DFT results

PET-OMAD-S (machine-learned potential) gives ScRh₂Si₂ [I4/mmm] a C44 of 69.83 GPa, a Poisson's ratio (Voigt–Reuss–Hill average) of 0.301, a vL (polycrystal) of 6.312 km s⁻¹, a polycrystalline transverse sound velocity of 3.369 km s⁻¹ and a Debye temperature derived from elastic moduli of 453.0 K.
DFT-HSE06 predicts that a lithium-for-platinum substitution (Li_Pt) in L12 MnPt₃ (1 of 24 replaced) has a DOS near EF (about ±0.4 eV) of 0.468 states/eV per atom, a DOS spin polarization near EF of 5.58 % and a maximum atom-resolved spin moment of 4.311 μ_B.
DFT-PBEsol gives the In₂SbSe(110) surface [P4/mmm] (5.9 Å slab) a DOS near EF (about ±0.2 eV) of 0.301 states/eV per atom.
LAK predicts that the (110) surface of CsK2Sb [Fm-3m] (6.0 Å film) has a calculated band gap of 0.30 eV. As measured, CsK2Sb (cubic, AlCu2Mn type, Fm-3m) has a band gap of 1.0 eV (p-type).
rVV10 predicts that an arsenic-for-sulfur substitution (As_S) (site 1 of 8) in Hf₂ZrNbS₈ [P3m1] (1 of 24 replaced) has a DOS near EF (about ±0.4 eV) of 0.324 states/eV per atom.
CAM-B3LYP gives CdS [P4₂/mnm] a calculated band gap of 4.89 eV. Measurements on CdS (P63mc) find a band gap of 2.45 eV (298 K).
HISS gives the (11-20) surface of YZnAsO [R-3m] (5.9 Å film) an ionization energy of 4.71 eV.
DFT-r2SCAN predicts that a silver-for-platinum substitution (Ag_Pt) in Hf₆PtGe₂ [P31m] (1 of 6 replaced) has an a-axis lattice constant of 7.545 Å, a unit-cell parameter c of 3.595 Å, a mean dopant–neighbour distance over the 6 closest atoms of 2.729 Å and an atomic volume change ΔΩ/Ω0 of 0.208 %.
r²SCAN+D3(BJ) predicts that HfSTe [P2/m] has a volume of 26.7 Å3/atom.
DFT-r2SCAN gives a neutral O vacancy (site 4 of 4) in GeSiO4 [Pc] (24-atom cell) an average outward displacement of the defect's nearest neighbors of -0.267 Å and a greatest distance moved by any host atom of 0.517 Å.
N12 gives a neutral fluorine vacancy (V_F) in Rb₂TcF₆ [P3̄m1] (supercell size: 27 atoms) (remark: doubtful: the average over energy may be far from the value at the Fermi level itself, and can even change the other way) a DOS near EF (about ±0.4 eV) of 0.963 states/eV per atom.
DFT-PBEsol gives a tin-for-silicon substitution (Sn_Si) in LaRhSi [P2₁3] (1 of 8 replaced) a DOS near EF (about ±0.4 eV) of 0.482 states/eV per atom.
MACE-MPA-0 (machine-learned potential) gives a neutral Ir vacancy (next to 12 Ir) in VIr7 [Fm-3m] (32-atom cell, Ir-rich) an energy of formation of 2.33 eV.
r²SCAN+rVV10 predicts that Cs₂RbCrF₆ [Fm3̄m] has a me* of 2.32 m_0.
DFT-r2SCAN predicts that the RuIr₃(112̄0) surface [R3̄m] (12.1 Å slab) has a γ_surf of 3.13 J/m².
PBEsol+DMFT gives Cs₂MnCl₄Br₂ [I4/mmm] a long-time d-shell moment in the paramagnet (maximum over sites) of 3.256 μ_B and a largest instantaneous d-shell magnetic moment of 3.467 μ_B.